Computed values

formula, case, method, remark, result
GaN(10-10) slab with each top Ga terminated by a single NH2 and each top N by a single H, "O atom (in CO; bonded to C; accepting an H bond from N) of reacted CO (turned into CH2NO (with NH2 from the slab, on Ga)), surface concentration Γ = 1.01 nm⁻²", PBEsol ΔSCF on r2SCAN+rVV10 geometries, "its lab check passed, but had no case like this; other products may be lower", "core-level O 1s binding energy (from the vacuum level of the adsorbate-free surface, calibrated to one measured line) 535.43 eV"
α-quartz SiO2(10-10) with 7.6 vicinal ≡Si-OH per nm², "surface O atom (bonded to Si, and to Al of the adsorbate; accepting an H bond from O; 0.3 Å below the adsorbate-free surface's top heavy atom) beside the adsorbed product of the step O-H* + AlMe3 → O-AlMe2* + CH4, surface concentration Γ = 0.76 nm⁻²", PBEsol ΔSCF on r2SCAN+rVV10 geometries, "its lab check passed, but had no case like this; the product may have lower forms", "core-level O 1s binding energy (from the vacuum level of the adsorbate-free surface, calibrated to one measured line) 537.03 eV; core-level O 1s binding-energy shift (relative to the substrate's own line) -1.05 eV"
hydroxylated (-111) surface of monoclinic HfO2 with 2.3 terminal and 2.3 bridging OH groups per nm², "surface O atom (bonded to 3 Hf, and to Hf of the adsorbate; 1.3 Å below the adsorbate-free surface's top heavy atom) beside the adsorbed product of the step O-Hf(OtBu)3* + H2O → O-Hf(OH)(OtBu)2* + tBuOH (earlier: Hf(OtBu)4 binds at O-H and loses OtBu as tBuOH), surface concentration Γ = 0.76 nm⁻²", PBEsol ΔSCF on r2SCAN+rVV10 geometries, "its lab check passed, but had no case like this; the product may have lower forms", "core-level O 1s binding energy (from the vacuum level of the adsorbate-free surface, calibrated to one measured line) 535.45 eV; core-level O 1s binding-energy shift (relative to the substrate's own line) 0.11 eV"
bare hexagonal La2O3(0001), "O atom (bonded to C, and to 2 La of the surface) of intact adsorbed HCOOH, coverage 0.83 per nm²", HSE06 ΔSCF on r2SCAN+rVV10 geometries, "its lab check passed, but had no case like this; at best metastable, as a reacted form is lower; a bond of the surface opens; a little less sure, as it converged slowly", "core-level O 1s binding energy (from the vacuum level of the adsorbate-free surface, calibrated to one measured line) 535.14 eV"
fluorinated wurtzite ZnO(10-10) (F coverage 11.9 nm⁻²), "surface O atom (bonded to 3 Zn; 2.8 Å below the adsorbate-free surface's top heavy atom; one of 2 alike) beside reacted SiHCl3 (split into Cl2HSi (on O) and Cl (on Zn)), surface concentration Γ = 0.75 nm⁻²", HSE06 ΔSCF on r2SCAN+rVV10 geometries, "its lab check passed, but had no case like this; the surface is metastable, as it has a lower form; other products may be lower", "core-level O 1s binding energy (from the vacuum level of the adsorbate-free surface, calibrated to one measured line) 536.29 eV; core-level O 1s binding-energy shift (relative to the substrate's own line) -0.96 eV"
clean GaAs(110), "O atom (bonded to Ga and As of the surface; accepting an H bond from O) of reacted H2O2 (split into H2O (on Ga) and O (on As and Ga)), surface concentration Γ = 0.74 nm⁻²", HSE06 ΔSCF on r2SCAN+rVV10 geometries, "its lab check passed, but had no case like this; other products may be lower", "core-level O 1s binding energy (from the vacuum level of the adsorbate-free surface, calibrated to one measured line) 535.08 eV"
clean Pd(111), "O atom (bonded to H and C, and to Pd of the surface) of intact adsorbed EtOH, surface concentration Γ = 0.95 nm⁻²", PBEsol ΔSCF on r2SCAN+rVV10 geometries, -, "core-level O 1s binding energy (from the Fermi level, calibrated to one measured line) 532.28 eV"
"OH-covered β-Ga2O3(010) (terminal hydroxyl density 5.8 nm⁻², bridging hydroxyl density 5.8 nm⁻²)", "surface O atom (bonded to 2 H and Ga; donating an H bond to Br; 0.2 Å below the adsorbate-free surface's top heavy atom) beside reacted HBr (split into Br (on Ga) and H (on O)), surface concentration Γ = 0.73 nm⁻²", r2SCAN ΔSCF on r2SCAN+rVV10 geometries, "its lab check passed, but had no case like this; other products may be lower", "core-level O 1s binding energy (from the vacuum level of the adsorbate-free surface, calibrated to one measured line) 539.36 eV; core-level O 1s binding-energy shift (relative to the substrate's own line) 3.62 eV; initial-state part of the O 1s shift (relative to the substrate's own line) 2.13 eV; final-state (screening) part of the O 1s shift (relative to the substrate's own line) 1.49 eV"